- Sr3PtAg (P21/c): r2SCAN formation energy from the elements -0.5 eV atom⁻¹
- LaMg9Zn2 intermetallic (I41/amd, tetragonal): r2SCAN formation energy from the elements -0.1 eV atom⁻¹
- Ca2HgPb intermetallic (Fm-3m, cubic): r2SCAN formation energy from the elements -0.7 eV atom⁻¹
- sodium cerium copper chloride (Na2CeCuCl8) (P-1, triclinic): r2SCAN+rVV10 formation energy from the elements -1.8 eV atom⁻¹
- NiCu4Au5 intermetallic (P4/mmm, tetragonal): r2SCAN formation energy from the elements 0.0 eV atom⁻¹
- actinium magnesium hafnium sulfide (Ac2MgHfS6) (P21/c, monoclinic): r2SCAN formation energy from the elements -2.2 eV atom⁻¹
- ZrZnGa2 intermetallic (P4/mmm, tetragonal): r2SCAN formation energy from the elements -0.5 eV atom⁻¹
- Ti2Pd4Zn3 intermetallic (C2/m, monoclinic): r2SCAN formation energy from the elements -0.6 eV atom⁻¹
- Y12Ni5Sn intermetallic (Immm, orthorhombic): r2SCAN formation energy from the elements -0.4 eV atom⁻¹
- YMgPt2Ga4 intermetallic (Amm2, orthorhombic): r2SCAN formation energy from the elements -0.8 eV atom⁻¹
- CmAuAl4Ge2 (R-3m): r2SCAN formation energy from the elements -0.5 eV atom⁻¹
- Cs2Br5Cl12 (C2/m, monoclinic): r2SCAN+rVV10 formation energy from the elements -0.6 eV atom⁻¹
- Zr2FeSi (Amm2): r2SCAN formation energy from the elements -0.5 eV atom⁻¹
- Ba2Ca(VO)2(PO4)4 (Pc, monoclinic): r2SCAN formation energy from the elements -2.8 eV atom⁻¹
- C4H12AgNS5 (Cc, monoclinic): r2SCAN+rVV10 formation energy from the elements -0.1 eV atom⁻¹
- HPTeO5 (P-1, triclinic): r2SCAN formation energy from the elements -1.5 eV atom⁻¹
- Co(NH3)2Cl2 (C2/m, monoclinic): r2SCAN+U+rVV10 formation energy from the elements -0.7 eV atom⁻¹
- RbInSn intermetallic (P4/nmm, tetragonal): r2SCAN formation energy from the elements -0.3 eV atom⁻¹
- MgHfPd3 intermetallic (Cm, monoclinic): r2SCAN formation energy from the elements -0.7 eV atom⁻¹
- strontium palladium antimonide (Sr2Pd2Sb3) (Cmcm, orthorhombic): r2SCAN+rVV10 formation energy from the elements -0.8 eV atom⁻¹
- strontium cobalt oxide (Sr3Co3O8) (Cm, monoclinic): r2SCAN+U formation energy from the elements -2.0 eV atom⁻¹
- CaZn2 intermetallic (Fd-3m, cubic): r2SCAN formation energy from the elements -0.3 eV atom⁻¹; vs measured: CaZn2 (Imma): formation enthalpy -22.5 kcal/mol (298 K)
- La5AuGa4 intermetallic (P4/mmm, tetragonal): r2SCAN formation energy from the elements -0.7 eV atom⁻¹
- Li2Sb(CO3)(PO4) (P21/m, monoclinic): r2SCAN formation energy from the elements -2.0 eV atom⁻¹